DFT results

Hf3SrS6 (C2/m) (wavelength: 633, thickness: 10) was studied in PBEsol, for the best-conducting or the mean polarisation, where its Epl of the lowest plasmon mode (best-conducting or average polarization) equals 1.55 eV. Within PBEsol, for the best-conducting or the mean polarisation, CdZr2Te (Fm-3m) (wavelength: 633, thickness: 10) is found to have an Epl of the lowest plasmon mode (best-conducting or average polarization) of 16.41 eV.